First-principles data

| formula | space group | system | theory | lowest polar frequency in PBEsol [cm⁻¹, negative if imaginary] | depth of the deepest polar well in PBEsol [meV per formula unit] | polarisation at the well's bottom in PBEsol [μC/cm²] | polar mode's effective charge in PBEsol [e] |
|---|---|---|---|---|---|---|---|
| tetragonal BaTiO3 | P4mm | lattice: 3.994 | PBEsol | -222 | 42.7 | 48.9 | 10.14 |